compound	method	remark	standard deviation of the lowest single-hop O₂ migration barrier over void-adjacent sites in charge state 0 [eV]
molecular O₂ at an interstitial site in a-InGaZnO₄ with a reduced density of 5.24 g/cm³	DD-PBE0	a learned potential made the glass; not checked against measurements; only 4 of 8 sites gave a value; it may sooner change its charge at most sites; a lower hop is often missed; one hop doesn't show how mobile it is; the sites that gave a value needn't be typical	0.70